Calculated properties

Crystal & Space group & Case & Theory & Remark & E_form [eV] \\
\hline
Sb6STe8 & - & neutral antisite S on the Sb sublattice (site 3 of 3) in a sheet, 30-atom cell, chemical potentials of the pure elements & hybrid DFT (HSE06) & doubtful: it includes the strain energy of another functional's geometry & 1.76 \\
SrLa3Au4 & #123 & neutral vacant La site (site 1 of 3), 32-atom cell, chemical potentials of the pure elements & DFT (PBEsol) & - & 1.80 \\